LAK ΔSCF on r2SCAN geometries gives an O atom (neighbours Ga at 1.80 Å (which has 4 O), In at 2.15 Å (6 O), In at 2.22 Å (6 O); 2.6 Å from the defect) at an O vacancy (charge 0; the missing O was bonded to 1 In, 2 Ga and 1 Zn; nearest metals Ga at 1.8 Å, In at 1.8 Å, Zn at 2.5 Å, Ga at 2.5 Å and Ga at 3.5 Å) in amorphous In-Ga-Zn-O (In:Ga:Zn = 3:2:1) (remark: not checked against measurements; a learned potential made the glass) an O 1s BE shift vs. mean O BE of the defect-free film of 0.41 eV. DFT (r2SCAN) predicts that an O atom (bonded to 1 In, 1 Ga and 1 Zn; 2.80 Å from the defect) at an O vacancy holding two H (charge +2; as one H on metal and a hydroxyl; the missing O was bonded to 4 In; nearest metals In at 2.1 Å, In at 2.3 Å, In at 2.5 Å, In at 2.6 Å and Ga at 3.3 Å) in amorphous In-Ga-Zn-O (In:Ga:Zn = 4:1:1) (remark: not checked against measurements; a learned potential made the glass; without the cell's charged background, about 0.2 eV higher per unit of positive charge; with the core hole its sign may differ) has an O 1s binding energy shift in the initial-state approximation, relative to the O mean in the pristine film of -0.11 eV and a change in the atom's initial-state O 1s binding energy on introducing the defect of 0.08 eV. DFT (r2SCAN) predicts that an O atom (bonded to 2 Ga and 1 Zn; 3.83 Å from the defect) at interstitial H (charge -1; as a hydroxyl; nearest metals Zn at 2.4 Å, Ga at 2.5 Å, Ga at 2.6 Å, Zn at 2.6 Å and Ga at 2.9 Å) in amorphous GaZnO_x (Ga/Zn = 1/1) (remark: such values missed their lab check; a learned potential made the glass; metals trap two of the electrons) has a ¹⁷O quadrupole coupling C_Q (eQV_zz/h) of 5.72 MHz and an EFG asymmetry parameter η of 0.44. ωB97X-D3(BJ) predicts that gaseous Ga(OH)(Me-amd)2⁻ (doublet, rearranged, anion of: bis(N,N'-dimethylacetamidinato)(hydroxo)gallium) (remark: the ion is at best metastable) has a net Hirshfeld charge on the Ga atom of 0.29 e and a net Hirshfeld spin population at the Ga site of 0.67. HSE06 on r2SCAN geometries gives a Ga atom (bonded to 5 O; 3.14 Å from the defect) at interstitial H (charge -1; as a hydroxyl; nearest metals In at 2.5 Å, In at 2.6 Å, In at 2.7 Å, Ga at 2.8 Å and Ga at 3.1 Å) in amorphous InGaO_x (In/Ga = 2/1) (remark: such values missed their lab check; a learned potential made the glass; metals trap two of the electrons, and in HSE06 such forms are almost never as stable as charge +1; includes a lasting rearrangement of the glass) a ⁷¹Ga quadrupole coupling C_Q (eQV_zz/h) of 16.0 MHz. HSE06 ΔSCF on r2SCAN+rVV10 geometries predicts that a C atom (bonded to 3 H and N; C-N 1.49 Å) of intact adsorbed Ta(NMe2)5 on fluorinated monoclinic HfO2(-111), with 18.3 F per nm² (coverage 0.76 per nm²) (remark: not checked against measurements; the surface is metastable, as it has a lower form; a bond of the surface opens) has a C 1s BE shift, ref. C bonded to 3 H and N in gaseous Ta(NMe2)5 of 1.52 eV. rev-vdW-DF2 predicts that substitutional fluorine on the sulfur sublattice of an unsupported 2H-MoS₂ monolayer at 2% tensile biaxial strain (remark: a lower bound, as the guest's own compounds aren't counted; not checked against measurements) has a formation energy of the neutral defect under Mo-rich conditions, with μ_F referenced to F₂ gas of -1.66 eV and a formation energy of the neutral defect under S-rich conditions, with μ_F referenced to F₂ gas of -0.34 eV. harmonic transition-state theory on RPBE//rev-vdW-DF2 gives the reaction Zr(MeCp)2* + H* → Zr(MeCp)* + MeCpH* on Al-terminated D023-ZrAl3(110) (MeCpH: 1-methylcyclopentadiene) (remark: the saddle is only one stage's, and another may be higher; DFT didn't follow the whole path; an earlier saddle may be higher) a log10 of the forward rate constant in s⁻¹ at 200 °C, per site at unit coverages of 4.2, a log10 of the forward rate constant in s⁻¹ at 300 °C, per site at unit coverages of 5.7, a log10 of the forward rate constant in s⁻¹ at 400 °C, per site at unit coverages of 6.7 and a log10 of the reverse reaction rate per site in s⁻¹ at unit coverages and 300 °C of 3.1. optB88-vdW//rev-vdW-DF2 predicts that H scission from adsorbed tmeda to give CH₃N(CH₃)CH₂CHN(CH₃)CH₃* and H* on Co/Si-terminated CoSi₂(110) (tmeda: tetramethylethylenediamine) (remark: not checked against measurements) has a reaction energy relative to isolated adsorbed species, without coadsorbate interactions of -0.26 eV. PBEsol on rescaled r2SCAN geometries gives the Ru_Cu-N_i pair in copper dialuminide (CuAl₂) in #140 (θ phase, supercell of 96 sites, pair separation 3.22 Å, 2 common host neighbours, N coordinated by 4 Al) (remark: not checked against measurements) a binding energy Eb (positive values indicate an attractive interaction) of -0.126 eV. transition-state theory on HSE06-D3(BJ)//r2SCAN+rVV10 with a CCSD(T) cluster correction predicts that the etch step (*O)2SiF2 + HF(g) + MeOH(g) → (*O)SiF3 + *OH + CH3OH(g) (HF breaking the Si-O back bond, with MeOH as the proton's relay) on α-quartz SiO₂(0001) with a silanol number of 9.7 OH/nm² (all geminal) (A_cell = 1.44 nm²) (remark: r2SCAN+rVV10 missed its lab check on barriers; a higher saddle may lie on the way; a lower path may exist; this method's largest rise lies between other states) has a log10 of the rate constant in s⁻¹ for reaction from the adsorbed state at 25 °C of -18.2, a log10 of the rate constant in s⁻¹ for reaction from the adsorbed state at 250 °C of -5.5 and a log10 of the rate constant in s⁻¹ for reaction from the adsorbed state at 600 °C of 1.2. optB88-vdW on rev-vdW-DF2 geometries gives an ordered monolayer of the amine C18H39N (R-NH2 → RNH2*, R = octadecyl) on pristine (001) facet of monoclinic-phase ZrO₂ (2.48 molecules per square nanometre, with 2 in the computational cell) (remark: this kind of calculation missed its lab check; such changes were mostly too negative; the surface may rebuild to a lower form; includes a rearrangement of the surface) a Φ_coated − Φ_uncoated (step in E_vac at zero band bending) of -1.54 eV.